We ran hybrid DFT (HSE06) on amorphous In-Ga-Zn-O (In:Ga:Zn = 10:1:1) (remark: a learned potential made the glass) and found that its fraction of the lowest unoccupied orbital localized on In is 42 %, its fraction of the lowest unoccupied orbital localized on Ga is 2 %, its fraction of the lowest unoccupied orbital localized on Zn is 3 % and its fraction of the lowest unoccupied orbital localized on O is 52 %. When amorphous InGaZnO4 is calculated with hybrid DFT (HSE06) (remark: a learned potential made the glass), the fraction of the lowest unoccupied orbital localized on In is 23 %, the fraction of the lowest unoccupied orbital localized on Ga is 12 %, the fraction of the lowest unoccupied orbital localized on Zn is 15 % and the fraction of the lowest unoccupied orbital localized on O is 51 %.